Simulation summary

crystal; theory; remark; result
Σ79 (11 1 6)[11-2] symmetric tilt grain boundary in bcc Mo; RPBE; the same calculation in r2SCAN missed its lab check; grain boundary energy 2.070 J/m²
Σ73 (661)[1-10] symmetric tilt grain boundary in fcc Cu; r²SCAN; "this method missed its lab check; may include another fault beside the boundary"; "grain boundary energy 0.697 J/m²; excess volume per area 0.21 Å"